Simulation summary

| compound | symmetry | system | method | density of electronic states g(E) within roughly 0.4 eV on either side of the Fermi level [states/eV per atom] |
|---|---|---|---|---|
| TiW | Pmmn | neutral Ti vacancy (next to 6 Ti and 8 W), 32-atom cell | PBEsol | 1.201 |
| Co2HfSi2 | I4/mmm | Bi substituting for Si, 1 in 10 | BLYP | 0.621 |
| In2GaP2As | P-3m1, #164 | - | r2SCAN+rVV10 | 0.424 |
| Y2ZnAl | P4/mmm, #123 | H_i^{0}, periodic cell with 32 atoms | r2SCAN | 0.520 |